crystal; symmetry; case; functional; remark; result
BaRu2O6; P-31m; Cl substituting for O, 5.56% Cl; mTASK; doubtful: the average over energy may be far from the value at the Fermi level itself, and can even change the other way; average DOS within approximately ±0.4 eV of the Fermi level 0.530 states/eV per atom
BiSc4S2; P2_1/m; arsenic-for-bismuth substitution (As_Bi), on 1 of 4 sublattice sites; HSE06; -; average DOS within approximately ±0.4 eV of the Fermi level 0.401 states/eV per atom
ScAu3O6; P-1; Zn substituting for Au (site 1 of 3), 1 in 9; TM; doubtful: it includes the strain energy of another functional's geometry; ΔE_sub -1.35 eV
Cd8TeSe4S3; Cm; -; SevenNet-l3i5 (machine-learned potential); -; "G_Hill 13.88 GPa; Young's modulus (Voigt–Reuss–Hill average) 37.91 GPa; maximum zone-centre phonon frequency ω_max of the modelled cell 248.6 cm-1; ΔE_mix vs. Pmc21 Cd2SeS and Pmc21 Cd2TeSe 8.620 meV atom⁻¹; Poisson's ratio from the Hill-averaged bulk and shear moduli 0.365; longitudinal wave speed cL in a polycrystal 3.580 km/s"
Zr8Rh; I4/mmm; -; PET-OMat-S (machine-learned potential); -; E_f -0.12 eV/atom
Zn5Pd6Hf(010) surface; Cmmm; 12.0 Å thick film; r²SCAN+SOC; -; workfunction 4.44 eV
GaPdRh; I4mm; -; PBEsol; -; bulk modulus 201 GPa
Cd2Cu9Ca(100) surface; P4/mbm; 8.3 Å thick film; r2SCAN; -; theoretical E_gap 0.00 eV
Heusler AlCo2Nb; Fm-3m; cadmium-for-cobalt substitution (Cd_Co), doped with 12.5% cadmium; PBEsol; -; "average DOS within approximately ±0.4 eV of the Fermi level 0.598 states/eV per atom; spin polarisation of the electronic states near the Fermi level -12.79 %; net μ_spin per cell 6.04 μ_B; largest local spin magnetic moment μ_spin 1.028 μ_B"
Lu2Sn2O7; Fd-3m; Ca substituting for Lu, 1 in 8; PBEsol; -; ΔE_sub 3.36 eV
CdPdMnTi; Pmmm; -; r2SCAN; doubtful; magnetization M 0.45 μB per atom
IrSbAs(001) surface; P2_1/c; 11.7 Å thick film; PBEsol; -; specific surface energy 1.31 J/m2
Ag2Pt; -; thin film exposing the (10-11) face, parent-cubic {511} orientation, thickness of about 11 Å, with replacement of the outermost silver by palladium; r2SCAN; -; average DOS within approximately ±0.2 eV of the Fermi level 0.491 states/eV per atom
TiY5N6(010) surface; C2/m; 15.1 Å thick film; PET-MAD-S 1.6 (machine-learned potential); -; specific surface energy 1.91 J/m2
AgPd14Sc; P4/mmm; -; HSE03; -; average DOS within approximately ±0.4 eV of the Fermi level 0.875 states/eV per atom
Ti4CO(110) surface; I4_1md; 4.9 Å thick film; r²SCAN+D3(BJ); doubtful: it includes the strain energy of another functional's geometry; specific surface energy 3.09 J/m2